First-principles data

Crystal	Space group	Case	Functional	Remark	Result	measured
BaPbAlTaO$_6$	F$\bar{4}$3m	-	MACE-MPA-0 (machine-learned potential)	-	polycrystalline shear wave velocity 3.229 km s⁻¹; elastic Debye temperature θ$_D$ 457.3 K	-
MgAl$_5$	-	(010)-cut slab, approximately 7 Å thick, {110} in cubic notation, with indium replacing the outermost aluminum	PBEsol	-	density of states within about 0.2 eV of the Fermi energy 0.446 states/eV per atom	-
GeSi3O8	Immm	-	PBEsol	-	lattice parameter a 5.465 Å; b-axis lattice constant 5.994 Å; cell parameter along the c axis 6.043 Å; mass density 4.779 g/cm^3; nearest-neighbor distance averaged over all atoms 1.779 Å; minimum distance between any two atoms 1.763 Å	-
CSi$_3$	P3m1	aluminum incorporated on the carbon sublattice (site 1 of 2), 1-in-8 replacement	SCAN	-	density of states within about 0.4 eV of the Fermi energy 0.108 states/eV per atom	-
Sn$_3$SiGe$_4$	P3m1	-	PBEsol	-	lattice parameter a 4.217 Å; cell parameter along the c axis 13.83 Å	-
Hg$_6$SeTe$_5$	Cm	-	Stillinger-Weber (force field)	-	average volume per atom 32.7 Å^3/atom	-
NiAs-type MnSe	P6$_3$/mmc	silver incorporated on the manganese sublattice, 1-in-18 replacement	PBE	-	energy of substitution 0.97 eV	-
Li$_2$BiNbO$_6$(11$\bar{2}$0) surface	R$\bar{3}$	d$_{slab}$ = 10.5 Å	PBE	-	calculated lowest direct band-gap energy E$_{dir}$ 1.000 eV	-
InGa$_2$Al$_3$P$_6$	P31m	-	HSE06@PBE	-	calculated largest energy gap near the Fermi level 2.456 eV; calculated gap between the highest occupied and lowest unoccupied levels 2.456 eV	-
SiO2	C2	Al substituting for Si (site 2 of 4), 12.5% Al	HSE06+D3(BJ)	-	calculated largest energy gap near the Fermi level 6.478 eV; calculated gap between the highest occupied and lowest unoccupied levels 0.508 eV; cell spin magnetic moment 1 Bohr magnetons; highest spin magnetic moment among all atomic sites 0.251 Bohr magnetons	undoped SiO2 (α-quartz, P3121): band gap 8.9 eV
CoSe	P4/nmm	two-dimensional (2D) nanosheet, 2-layer stack	LDA	-	work function 4.04 eV	-
Ta$_2$Nb$_4$C$_3$	Cm	-	LDA	-	density of states within about 0.4 eV of the Fermi energy 0.440 states/eV per atom	-
AuInSeTe	R3m	-	PET-OMat-S (machine-learned potential)	without LO-TO splitting	highest phonon wavenumber at q = 0 (without LO–TO splitting) 154 cm-1	-
Pb$_6$Zn$_2$S$_3$Se$_5$	Pm	neutral selenium-on-sulfur antisite (next to 3 Zn), 32-atom host supercell, chemical potentials taken from the elemental phases	vdW-DF-cx	doubtful: it includes the strain energy of another functional's geometry	ΔE$_f$ 0.31 eV	-
BiIn$_3$O$_6$	R3	neutral indium-site vacancy (site 3 of 3), 30-atom host supercell, chemical potentials taken from the elemental phases	PBE+D3(BJ)	doubtful: it includes the strain energy of another functional's geometry	ΔE$_f$ 5.75 eV	-
Cu3Au-type Ag$_3$Au	-	-	PBE	-	density of states within about 0.4 eV of the Fermi energy 0.275 states/eV per atom; polycrystalline shear modulus in the Voigt-Reuss-Hill approximation 26.89 GPa; VRH Young's modulus 73.82 GPa; mixing enthalpy (reference states: Ag and Au, both in space group Fm$\bar{3}$m) -43.68 meV/atom	-